Computed values

compound  space group  system  functional  remark  result
Co  P63/mmc, no. 194  self-supporting film (orientation (0001), thickness 1.19 nm), thickness: 6 atomic layers, top-side adsorbate: ordered N at 9.6 atoms/nm², temperature: 300 K, transport direction: [11-20]  DFT (PBEsol)  not checked against measurements  ballistic conductance normalised to width 14.3 G₀/nm; conductance per unit cross-section in the ballistic limit 0.931 ×10¹⁵ S/m²; ballistic conductance per area normalized to the bulk value 0.834; conductivity relative to bulk at the same constant relaxation time 0.599; ratio of majority-spin to total ballistic conductance 44 %
a-InGaZnO (In:Ga:Zn = 2:1:3)  -  In atom (bonded to 6 O; 3.81 Å from the defect) at an O vacancy (charge +2; the missing O was bonded to 3 In and 1 Zn; nearest metals In at 2.2 Å, Zn at 2.4 Å, In at 2.4 Å, In at 2.5 Å and Zn at 2.8 Å)  LAK on r2SCAN geometries  such values missed their lab check, which had only other elements; a learned potential made the glass  ¹¹⁵In NMR quadrupolar coupling parameter C_Q -106 MHz
saddle point for O diffusing into stepped Rh(211)  -  the least strongly bound of 5.6 O/nm² adsorbed atoms (4 per cell), the others staying on the surface, on the path between its preferred site in the top 2.15 Å and its preferred site 2.15 to 4.3 Å below the surface  rev-vdW-DF2  -  magnitude of the largest host-atom displacement from all O in the simulation cell 0.84 Å; O-induced host strain energy (supercell total for all O atoms) 3.31 eV
amorphous In-Ga oxide (In:Ga = 1:1)  -  O atom (bonded to 3 In and 1 Ga; 2.99 Å from the defect) at interstitial H (charge -1; as H on metal; nearest metals In at 1.8 Å, Ga at 2.9 Å, Ga at 3.0 Å, Ga at 3.2 Å and Ga at 3.3 Å)  LAK on r2SCAN geometries  such values missed their lab check; a learned potential made the glass; usually not the lowest form at this charge  NQCC C_Q for ¹⁷O -0.56 MHz
cassiterite (SnO2)  -  Sn-site Cu, μ_tot(q = +1) = 4 μB, μ_tot(q = 0) = 3 μB, q = 0 in a metastable atomic configuration  hybrid DFT (HSE06)  the spin is unsure; such values missed their lab check  effective vibrational quantum ħΩ at charge +1 along the generalized coordinate Q between charge states +1 and 0 25 meV; Franck–Condon energy EFC in final charge state 0, from the ground-state geometry of initial charge state +1 1.07 eV; Huang–Rhys factor on the q = 0 potential energy surface, starting from the q = +1 structure 31; effective vibrational quantum ħΩ at charge 0 along the generalized coordinate Q between charge states +1 and 0 29 meV; emission bandwidth at 0 K for electron capture by a center of charge +1 0.48 eV
Mo_Zn-doped Zn2SnO4 (P4122) at 12.5% site fraction, 3.1×10²¹ Mo/cm³  -  ordered neutral dopants, site CN = 6 (O neighbors), undoped-host lattice (r2SCAN), w/o SOC  LAK on r2SCAN geometries  not checked against measurements  Fermi level position above the conduction band edge of the undoped host in the rigid-band approximation (RBA) at the same electron count 1.902 eV; g(EF) of the undoped host in the rigid-band model at equal electron concentration 3.5e+21 per eV per cm³
TaN  P-6m2, no. 187  self-supporting film (orientation (0001), thickness 0.72 nm), 5 atomic layers thick, Ta-terminated top and bottom, top side covered with 6.7 ordered F adatoms per nm², current in the [1-100] direction at 300 K  DFT (r2SCAN)  not checked against measurements; magnetic here, unlike the bulk, perhaps spuriously; functionals differ widely on its moments; not relaxed again in its lowest spin state; another spin state competes  Sharvin conductance per unit width with EF shifted by -0.2 eV 5.54 G₀/nm; Sharvin conductance per unit width with EF shifted by -0.1 eV 4.75 G₀/nm; Sharvin conductance per unit width with EF shifted by +0.1 eV 3.15 G₀/nm; Sharvin conductance per unit width with EF shifted by +0.2 eV 2.62 G₀/nm
aqueous-phase scission of the hafnium–oxygen bond in Hf(OH)3-OHf(OH)3 (a molecular model for HfO2) by H3PO4  -  1 M etchant, 2 more waters treated explicitly, bond from the metal to the incoming group forms first  r2SCAN-D4/SMD//B3LYP-D4  this method missed its lab check; the metal has fewer neighbors than in many solids, so may react far more easily than its film; the metal may hold too few waters; ωB97M-V's barriers on metals are below measured ones; forms with a further bridge, which can be much lower, were left out  maximum Gibbs energy rise from the reactants or any minimum to a later transition state at 25 °C 46.5 kJ mol⁻¹; log10 k (Eyring, per bond, k in s⁻¹, 25 °C, 1 M etchant) 4.7
cubic GaAs  -  vacancy-Be pair (Vac(As)–Be(Ga)), μ_tot(q = 0) = 0 μB, μ_tot(q = -1) = 1 μB, q = 0 in a metastable atomic configuration  hybrid DFT (HSE06)  one charge is never the lowest (negative U); one vibration describes it poorly; such values missed their lab check  Huang–Rhys factor on the q = 0 potential energy surface, starting from the q = -1 structure 33; effective vibrational quantum ħΩ at charge 0 along the generalized coordinate Q between charge states 0 and -1 11 meV; Huang–Rhys factor on the q = -1 potential energy surface, starting from the q = 0 structure 39; effective vibrational quantum ħΩ at charge -1 along the generalized coordinate Q between charge states 0 and -1 12 meV; FWHM at 0 K of the luminescence from hole capture by a centre of charge -1 0.13 eV
2H-MoSe2  P63/mmc  Fe on Mo's site  DD-RSH-CAM  a charge may not be stable; this method missed its lab check  minimum stable charge state -4 e
short-circuited Pt/o-Hf0.5Zr0.5O2/Pt heterostructure (polar Pca2_1 phase, all layers (111)-oriented)  -  6 cation planes thick, ordered alloy, fcc Pt strained to fit the film, abrupt single-domain model, polarization counted from cubic fluorite, with La in place of all the outermost cations and 1/2 O removed for each outermost cation at its top interface, polarized away from the top interface  r2SCAN+rVV10  not checked against measurements; an electrode reconstructed in the reference capacitor  shift in the top-electrode electron injection barrier, referenced to the stoichiometric interface 0.96 eV
amorphous InGaZnO4 of low density (5.24 g/cm³)  -  Zn atom (neighbours O at 1.91, 1.95 and 2.13 Å; H at 1.68 Å; nearest metal Zn at 2.85 Å; 1.68 Å from the defect) at an O vacancy holding one H (charge 0; as H on metal; the missing O was bonded to 1 In and 2 Zn; nearest metals Zn at 1.6 Å, Zn at 2.0 Å, In at 2.1 Å, Zn at 3.8 Å and In at 4.0 Å)  HSE06 on r2SCAN geometries  a learned potential made the glass; it may ionize in a larger cell; this form is never the stable one in HSE06  s-channel spin population in the atom's projector augmented-wave sphere 0.019 electrons; spin-up minus spin-down p occupancy of the atom's PAW sphere 0.019 electrons; d contribution to the atomic spin moment inside the PAW sphere 0.004 electrons
TiSi2  Cmcm  free-standing 2.25 nm thick (010) film, 16 atomic layers, both faces Si-terminated and cut 1.99 Å above the next Ti layer  PBEsol on rescaled r2SCAN geometries  this method missed its lab check on elements' work functions  work function 5.18 eV
β-ZrF4(100)  -  ligand transfer F* + Ga(CH3)3 → CH3* + GaF(CH3)2, which hands CH3 to a top Zr atom (originally bonded to 6 F), 1.54 nm² cell  transition-state theory on r2SCAN+rVV10  this method missed its lab check on barriers; a higher saddle may lie on the way; a lower path may exist; the products lie above the transition state  log10 of the reaction rate per free site (s⁻¹) from the gas at 1 Torr and 350 °C 4.2; log10 of the rate constant (s⁻¹) from the adsorbed state at 150 °C 10.2; log10 of the rate constant (s⁻¹) from the adsorbed state at 250 °C 10.6; log10 of the rate constant (s⁻¹) from the adsorbed state at 350 °C 10.8
pre-reaction complex of the gas-phase protolysis VCl4 + CH3CH(CH3)OH → V(CH3CH(CH3)O)Cl3 + HCl  -  spin-1/2 state  PW6B95-D3(BJ)//ωB97X-D3(BJ)  not checked against measurements  ΔH(298 K) relative to separated reactants -52.3 kJ mol⁻¹
glassy Ga2O3  -  O atom (bonded to 3 Ga; 2.95 Å from the defect) at interstitial H (charge -1; as H on metal; nearest metals Ga at 1.6 Å, Ga at 2.0 Å, Ga at 3.1 Å, Ga at 3.6 Å and Ga at 3.6 Å)  DFT (r2SCAN)  not checked against measurements; a learned potential made the glass; usually not the lowest form at this charge; without the cell's charged background, about 0.2 eV higher per unit of positive charge; with the core hole its sign may differ  O 1s binding energy shift in the initial-state approximation, relative to the O mean in the pristine film -0.11 eV; initial-state contribution to the O 1s binding energy shift, referenced to the same atom with no defect present -0.03 eV
Al7BN8  Cm, no. 8  N-site C, ordered alloy, substitution at a 2a site surrounded by 1 boron and 3 aluminum atoms, on average 1.83 Å away  G₀W₀@r2SCAN + r2SCAN relaxation energies  an unsure finite-size correction; the host's gap may be too narrow; not converged with the cell's size; not checked against measurements  E(5+/3+) - E_VBM 0.45 eV
amorphous In-Ga-O with In:Ga = 1:2  -  O atom (bonded to 1 In and 2 Ga; 3.34 Å from the defect) at an O vacancy holding two H (charge +2; as one H on metal and a hydroxyl; the missing O was bonded to 3 Ga; nearest metals Ga at 1.8 Å, Ga at 2.3 Å, Ga at 2.7 Å, Ga at 3.0 Å and Ga at 3.0 Å)  DFT (r2SCAN)  such values missed their lab check; a learned potential made the glass  NQCC C_Q for ¹⁷O 5.25 MHz; electric field gradient asymmetry parameter 0.60
bilayer of WSiGeN4 (N-Ge-N-W-N-Si-N from the bottom) on WSi2N4 in AbBcBbA AbBcBbA stacking  -  stacking order: bottom → top, anions: uppercase, in-plane lattices: strained to match  rev-vdW-DF2  not checked against measurements  ΔE relative to AbBcBbA BcCaCcB stacking 59.75 meV per unit cell; distance from the top atomic plane of the lower layer to the bottom atomic plane of the upper layer 3.445 Å; dipole potential step (upper vacuum relative to lower vacuum) 533.3 mV
the reaction Al(N(CH3)2)3* → Al(N(CH3)2)2* + N(CH3)2* on Al-terminated RuAl(100) precovered with 1.9 acac per nm²  -  1.61 nm² cell, acac: acetylacetonate  r2SCAN+rVV10//rev-vdW-DF2  the same calculation in rev-vdW-DF2 missed its lab check on clean surfaces' barriers; the barrier may be far too high, as the path may not begin at the reactant's lowest pose; the layer rearranges into a higher form than its reference, and a lower one may exist  activation energy from the adsorbed reactant 1.20 eV; ETS − E(gas-phase reactant) -1.87 eV; ETS(covered) − ETS(clean), both relative to the gas phase 0.31 eV
α-quartz SiO2(10-10) with 7.6 vicinal silanols per nm², after adsorbing 1.5 HCl per nm²  -  removal of one surface atom as H2O(g), 1.31 nm^2 surface supercell  HSE06//r2SCAN+rVV10  not checked against measurements; an upper bound  E_removal (easiest site found, any ligands from the surface) 0.88 eV
first transition state in the aqueous cleavage of the Hf-O bond of Hf(OH)3-OSi(OH)3 (a cluster model of a silicate of Hf) by HF  -  3 further explicit waters, etchant at 1 mol/L, a path on which the metal first binds the new group; at this point: Hf-F forms  B3LYP-D4/C-PCM  -  imag. freq. (abs. value) 116 1/cm
wurtzite GaN  P63mc  As on N's site next to F on N's site, charge +1, spin 1/2, about C1 symmetry, nucleus: As with 4 Ga at 2.27 to 2.31 Å, part of the defect, 2.28 Å from the atom with the most spin  PBEsol on HSE06 geometries  this charge is never the stable one; the isotropic part lacks core polarization; in a test radical the isotropic part was over 25% off the all-electron value  isotropic part of the ⁷⁵As hyperfine interaction 27.4 MHz; ⁷⁵As dipolar hyperfine coupling A_dip (A∥ = A_iso + 2A_dip) 11.6 MHz
aluminum- and molybdenum-doped TiO2 anatase (2 Al and 1 Mo in place of titanium in 16 formula units)  -  most stable configuration found, fully relaxed cell  HSE06 on r2SCAN+rVV10 geometries  the same calculation in r2SCAN+rVV10 missed its lab check; these methods wrongly put other TiO2 phases below rutile  total energy with respect to the rutile phase -57.6 meV per formula unit